compound & space group & functional & remark & result \\
\hline
cordierite (Mg2Al4Si5O18) & - & HSE & - & calculated least direct gap 6.72 eV; calculated band gap with spin-orbit coupling 6.72 eV \\
orthorhombic rubidium zinc phosphide (Rb2Zn5P4) & Cmcm, No. 63 & HSE & - & calculated least direct gap 2.08 eV; calculated band gap with spin-orbit coupling 1.56 eV \\
Ba2CuAgAs2 & P-6m2 & HSE & - & calculated least direct gap 0.80 eV; calculated band gap with spin-orbit coupling 0.45 eV; calculated least direct gap with spin-orbit coupling 0.74 eV \\
orthorhombic sodium nickel rhodium fluoride (Na2NiRhF8) & Cmmm, No. 65 & HSE & - & calculated least direct gap 1.51 eV \\
monoclinic C8H8F4I2N2 & P2_1/c, No. 14 & HSE & - & calculated least direct gap 4.90 eV; calculated band gap with spin-orbit coupling 4.66 eV; calculated least direct gap with spin-orbit coupling 4.67 eV \\
rhombohedral K3TeO3F3 & R3, No. 146 & HSE & - & calculated least direct gap 4.74 eV; calculated band gap with spin-orbit coupling 4.73 eV; calculated least direct gap with spin-orbit coupling 4.75 eV \\
rhombohedral barium ruthenium fluoride (BaRuF6) & R-3m, No. 166 & HSE & - & calculated least direct gap 2.55 eV \\
triclinic CrV(PO4)2 & P1, No. 1 & HSE & - & calculated least direct gap 2.35 eV \\
rhombohedral rubidium hexafluororuthenate(V) (RbRuF6) & R-3m, No. 166 & GW (G₀W₀@r2SCAN) & - & calculated least direct gap 5.41 eV; quasiparticle weight at valence top 0.76; quasiparticle weight at conduction bottom 0.77 \\
Pb2P2O7 & P-1 & HSE & - & calculated least direct gap 5.23 eV; calculated band gap with spin-orbit coupling 4.73 eV; calculated least direct gap with spin-orbit coupling 4.86 eV \\
monoclinic RbBe2P3O10 & C2/c, No. 15 & HSE & - & calculated least direct gap 7.63 eV; calculated band gap with spin-orbit coupling 7.60 eV \\
monoclinic C16H19I3N2 & C2/m, No. 12 & r2SCAN+rVV10 & - & calculated least direct gap 1.24 eV; calculated band gap with spin-orbit coupling 1.26 eV \\
CoPaO4 & P4/nbm & r2SCAN+U & - & calculated least direct gap 1.52 eV; calculated band gap with spin-orbit coupling 1.48 eV \\
Sr2CoGaO5 & Cmc21 & HSE & - & calculated least direct gap 3.31 eV \\
tetragonal RbTcO2F4 & P-42_1m, No. 113 & HSE & - & calculated least direct gap 4.25 eV; calculated band gap with spin-orbit coupling 4.22 eV \\
monoclinic barium pentatitanate (BaTi5O11) & P2_1/c, No. 14 & HSE & - & calculated least direct gap 4.29 eV; calculated band gap with spin-orbit coupling 4.28 eV \\
triclinic C8H9NO & P-1, No. 2 & HSE & - & calculated least direct gap 4.43 eV; calculated band gap with spin-orbit coupling 4.39 eV \\
tetragonal cerium hafnium titanium oxide (CeHfTi2O8) & I-4, No. 82 & HSE & - & calculated least direct gap 3.53 eV; calculated band gap with spin-orbit coupling 3.37 eV; calculated least direct gap with spin-orbit coupling 3.38 eV \\
monoclinic rubidium potassium vanadium chloride (RbKVCl6) & C2, No. 5 & HSE & - & calculated least direct gap 2.47 eV \\
orthorhombic dicopper tin trisulfide (Cu2SnS3) & Imm2, No. 44 & HSE & - & calculated least direct gap 0.48 eV; calculated band gap with spin-orbit coupling 0.48 eV; calculated least direct gap with spin-orbit coupling 0.48 eV \\
monoclinic thallium neodymium samarium sulfide (Tl2NdSmS4) & P2/m, No. 10 & r2SCAN+rVV10 & 4f levels left out & calculated least direct gap 1.81 eV; calculated band gap with spin-orbit coupling 1.70 eV; calculated least direct gap with spin-orbit coupling 1.80 eV \\
LaFe2SnO6 & P1 & HSE & - & calculated least direct gap 2.56 eV; calculated band gap with spin-orbit coupling 1.74 eV \\
monoclinic Cs4UGe8O20 & P2_1/c, No. 14 & r2SCAN+U & - & calculated least direct gap 1.52 eV; calculated band gap with spin-orbit coupling 1.35 eV \\
monoclinic K3Tb(PO4)2 & P2_1/m, No. 11 & HSE & 4f levels left out & calculated least direct gap 7.05 eV \\